Calculated properties

Mo(110) at a terrace loading of 3.6 F/nm², etch step *MoO + *F → MoOF(g) (the Mo is an adatom, and takes F from the terrace), 1.12 nm² surface cell by r2SCAN+rVV10 -> Bader charge of the reacting F atom at the transition state -0.77 e
ZnMe2 adsorbed on hydroxylated monoclinic ZrO2(-111), with 4.5 bridging OH per nm², non-dissociative adsorption, θ = 0.75 nm⁻² by HSE06-D3//r2SCAN+rVV10 (remark: not checked against measurements; a bond of the surface opens) -> adsorption energy (negative if bound) -1.48 eV
gas-phase dissociation SiCl3(OtBu) → SiCl3 + OtBu by ωB97M-V//ωB97X-D3(BJ) (remark: not checked against measurements) -> bond dissociation energy at 0 K 5.14 eV
Mo2Cl10 in solid form, molecular solid, P-1, 1 f.u. per primitive cell by PBE0-D4//rev-vdW-DF2 (remark: the same calculation in rev-vdW-DF2 missed its lab check on differences between like compounds; melting and decomposition are ignored; the crystal has an imaginary mode; the crystal's vibrations may need more k-points; the crystal's electronic state is unsure) -> log10 of the vapor pressure in Pa (25 °C) 0.8, log10 of the vapor pressure in Pa (75 °C) 2.9, log10 of the vapor pressure in Pa (125 °C) 4.4, log10 of the vapor pressure in Pa (175 °C) 5.5, sublimation temperature at a vapor pressure of 1 Torr 328 K
gaseous CoI2, name: cobalt diiodide by PBE0-D3(BJ)//ωB97X-D3(BJ) (remark: not checked against measurements; probably a little low, as the bonds to iodine come out too short) -> vertical electron affinity 2.68 eV, anion vertical detachment energy 2.78 eV
AlN(0001), with NH2 on three in four of the top Al atoms and NH3 on the rest, carrying the product of Ru(tmm)(CO)3 → Ru(tmm)(CO)2* + CO, reaction Ru(tmm)(CO)2* + H2 → Ru(tmm)(CO)2(H2) (which leaves the surface), surface cell area 1.00 nm², p = 10 Pa by transition-state theory on optB88-vdW//r2SCAN+rVV10 (remark: not checked against measurements; the polar slab has an unscreened field; the precursor's own reaction is doubtful) -> Arrhenius activation energy of the reaction from the adsorbed state (250 °C) 0.79 eV, log10 of the rate constant of the reaction from the adsorbed state in s⁻¹ (250 °C) 4.3, log10 of the reverse rate constant in s⁻¹ (250 °C) 7.7, log10 of the rate constant of desorption of the gaseous product in s⁻¹ (250 °C) 12.6, log10 of the reaction probability per collision (250 °C) -7.7
polar o-HfO2 with 18.8% of the cations replaced by Sc and 4.69% of the O sites left vacant as compensation, stress-free, Hf26Sc6O61 SQS supercell, one configuration by DFT (PBEsol) (remark: not checked against measurements; the polar phase is strongly distorted; a more distorted form of the stress-free polar phase is lower) -> lattice constant a 5.165 Å, lattice constant b 5.035 Å, lattice constant c 5.059 Å
La2Au in Pnma, r2SCAN-relaxed structure, b < a < c by PBEsol + Boltzmann transport with a constant mean free path (remark: not checked against measurements) -> transverse orbital magnetoresistance Δρ/ρ (averaged over three axes, with field times mean free path at 100 T nm) 3.0 %, transverse orbital magnetoresistance Δρ/ρ (averaged over three axes, with field times mean free path at 1000 T nm) 62 %, longitudinal orbital magnetoresistance Δρ/ρ (averaged over three axes, with field times mean free path at 100 T nm) 1.4 %, longitudinal orbital magnetoresistance Δρ/ρ (averaged over three axes, with field times mean free path at 1000 T nm) 20 %
Ta solutes at the symmetric Σ11 (113)[1-10] tilt boundary in fcc Rh, solute in place of Rh, solute density per area 1.19 nm⁻² by PBEsol + Landauer transport (remark: the same calculation in r2SCAN missed its lab check on pure metals' clean boundaries; the solute hardly binds there; the solute's site lies off the boundary plane; may not be converged) -> specific resistance added to the clean boundary's 0.046 fΩ m², specific resistance 0.247 fΩ m², mean electron reflection probability 36.7 %, Landauer conductance per area 1.486 ×10¹⁵ S/m²
α-cristobalite SiO2(101) slab terminated with F at an areal density of 4.9 nm⁻², etch step (*O)SiF3 + HF(g) + H2O(g) → *OH + H2O(g) + SiF4(g) (HF breaking the last Si-O back bond, with H2O as the proton's relay; once the site has reacted with 2 HF), 1.63 nm² surface cell by HSE06-D3(BJ)//r2SCAN+rVV10 (remark: not checked against measurements) -> co-adsorption energy of both molecules before reaction (negative if bound) -1.02 eV, reaction energy (from the separated reactants to the separated products) -0.10 eV, reaction energy (from the separated reactants to the adsorbed products, before desorption) -0.99 eV, desorption energy of both gaseous products 0.89 eV
gaseous GaMe(NH2)2, name: diamido(methyl)gallium by PBE0-D3(BJ)//ωB97X-D3(BJ) (remark: not checked against measurements; the ion is at best metastable) -> adiabatic electron affinity -0.27 eV, anion vertical detachment energy 0.36 eV
gas-phase dissociative ionization e⁻ + MoOCl(OtBu) → MoO(OtBu)⁺ + Cl + 2 e⁻ by B2GP-PLYP-D3(BJ)//ωB97X-D3(BJ) (remark: not checked against measurements) -> thermochemical threshold energy at 0 K 11.71 eV